triclinic SiGe in P-1, neutral Li at an interstitial site (Li_i), 32-site supercell, μ_Si at the Si-rich limit; DFT-r2SCAN (remark: doubtful: it includes the strain energy of another functional's geometry); E_form: 0.41 eV